Computed values

r2SCAN+U run on CsCrF3 (I4/mcm) finished: net magnetic moment = 0.00 μB per atom
DFT-r2SCAN run on ZnMn₃O₄ (P2₁) finished: density = 4.82 g/cm³, energy above competing phases = 17 meV/atom, cohesive energy = 4.63 eV/atom
DFT-r2SCAN run on Ti2ZnN (Cmcm) finished: energy above competing phases = -12 meV/atom
r2SCAN+rVV10 run on Cs₂NaTaTe₄ (C2) finished: formation energy = -0.93 eV per atom
HSEsol run on NaAgAl₂S₄ (I-4) finished: net magnetic moment = 0.00 μB per atom
DFT-r2SCAN run on PaCo₂Si₂ (I4/mmm) finished: density = 9.15 g/cm³, energy above competing phases = -94 meV/atom, cohesive energy = 5.75 eV/atom, states at Fermi level = 0.49 per eV per atom
r2SCAN+U run on Rb₂CrCl₄ (Cmce) finished: density = 2.92 g/cm³, energy above competing phases = -21 meV/atom [experimental value: Rb2CrCl4 (phase not stated): density 2.91 g/cm³]
DFT-r2SCAN run on RbSnS2 (R-3m) (remark: the magnetic order is undecided) finished: largest atomic moment = 0.04 μB, magnetisation = 0.02 T, size of the spin polarisation at Fermi level = 16 %, lead of parallel spins over the best other order = 0.0 meV per magnetic atom
DFT-r2SCAN run on Na₄CoS₄ (P-42₁c) finished: calculated band gap = 0.65 eV
DFT-r2SCAN run on La₂Co₂GeSi (P4mm) finished: formation energy = -0.61 eV per atom
DFT-r2SCAN run on Tb2(O2)3 (R-3c) finished: formation energy = -2.27 eV per atom
r2SCAN+rVV10 run on Cs10Fe2O3Se5 (P-3m1) finished: largest atomic moment = 3.39 μB, magnetisation = 0.00 T, lead of parallel spins over the best other order = -464 meV per magnetic atom